Computed values

compound	case	functional	remark	result
β-Si3N4(0001) with 6.0 F and 6.0 NH per nm², after replacing 0.7 N per nm² by 3 F each	1.50 nm² cell	r2SCAN+rVV10	a rebuilt layer, which a real surface needn't reach; from a provisional projection	initial mean ICOHP of the Si–N back bonds that survive modification, for surface Si that ends up lifted and bonded to 2 added F -8.20 eV; average ICOHP of the intact Si–N back bonds after modification for a lifted surface Si atom bonded to 2 added F -8.58 eV
slab of AlN(0001) passivated with NH2 on ¾ of its uppermost Al atoms and NH3 on the remaining ¼, after one-for-one replacement of NH2 by Cl to a coverage of 1.0 Cl/nm²	1.00 nm² surface cell	r2SCAN+rVV10	from a provisional projection; the polar slab has an unscreened field	mean ICOHP in the starting surface of the aluminum–nitrogen back bonds that remain intact, surface Al subsequently bonded to 1 added Cl -5.57 eV; bond-averaged ICOHP for intact back bonds from surface Al with 1 added Cl to neighboring N, after modification -5.77 eV